* 4H-SiC (P63mc), started as P63mc (form 1): PBEsol energy relative to the R3m structure -0.44 meV/atom